Task: estimate the r²SCAN+U result for NbNiAg₃O₅ (P-1).
Answer: enthalpy of formation -1.40 eV/atom

Task: estimate the r²SCAN result for AlInZn₃N₄ (P6₃mc).
Answer: enthalpy of formation -0.30 eV/atom

Task: estimate the r²SCAN+rVV10 result for GeSb₂Se₆ (C2/c).
Answer: enthalpy of formation -0.25 eV/atom

Task: estimate the r²SCAN+rVV10 result for beta-PbF₂.
Answer: enthalpy of formation -2.58 eV/atom
Experimentally, it has a formation enthalpy of -161.6 kcal/mol (β, 298 K).

Task: estimate the r²SCAN+U result for MnVO3 (Pnma).
Answer: enthalpy of formation -2.33 eV/atom

Task: estimate the PBEsol result for SnV₂Sc₂Ge (I4mm).
Answer: enthalpy of formation -0.46 eV/atom

Q: What does r²SCAN give for CaCO₃ (P2₁2₁2₁)?
A: The enthalpy of formation is -2.17 eV/atom.
As measured, CaCO3 (R-3c) has a formation enthalpy of -2.5032 eV/atom (298 K).

Task: estimate the r²SCAN+rVV10 result for AuSb₂O₆ (C2/m).
Answer: enthalpy of formation -1.13 eV/atom